{"formula": "Li6NBr3", "sg": "Fm-3m", "xc": "HSE06", "computed energy band gap [eV]": 3.41}
{"formula": "Li4CdSn2S7", "sg": "Cc", "xc": "HSE06 with spin-orbit coupling", "computed energy band gap [eV]": 3.24, "lab value": "band gap = 2.59 eV (monoclinic)"}
{"formula": "Ba2OBr2", "sg": "Ibam", "xc": "r2SCAN", "computed energy band gap [eV]": 3.64}
{"formula": "VMoF6", "sg": "Fm-3m", "xc": "r2SCAN", "computed energy band gap [eV]": 0.35}
{"formula": "R-Nb2O5", "sg": "C2/m", "xc": "HSE06", "computed energy band gap [eV]": 3.73, "lab value": "Nb2O5 (phase not stated): band gap = 3.4 eV (approximate)"}
{"formula": "LaRh3SnS2", "sg": "R-3m", "xc": "PBE", "computed energy band gap [eV]": 0.10}
{"formula": "NaCo3O6", "sg": "Cm", "xc": "r2SCAN+U", "computed energy band gap [eV]": 1.66}
{"formula": "double perovskite Ca3ReO6", "xc": "r2SCAN", "computed energy band gap [eV]": 0.19}
{"formula": "LiCr2SbO6", "sg": "Pmn2_1", "xc": "r2SCAN", "computed energy band gap [eV]": 2.34}
{"formula": "Cd3SnAs2Te2", "sg": "Pmc2_1", "xc": "HSE06", "computed energy band gap [eV]": 0.48}
{"formula": "CoNi", "sg": "R-3m", "xc": "r2SCAN", "computed energy band gap [eV]": 0.00}
{"formula": "Ba2LaPaO6", "sg": "Fm-3m", "xc": "HSE06", "computed energy band gap [eV]": 4.98}
{"formula": "CsBrCl3", "sg": "I4/mmm", "xc": "HSE06", "computed energy band gap [eV]": 2.35}
{"formula": "Na2ZrBr6", "sg": "P-31m", "xc": "HSE06", "computed energy band gap [eV]": 3.79}
{"formula": "PbSiN2", "sg": "I-42d", "xc": "HSE06", "computed energy band gap [eV]": 0.89}
{"formula": "K4Sr2SnAs4", "sg": "P63cm", "xc": "r2SCAN+rVV10", "computed energy band gap [eV]": 0.81}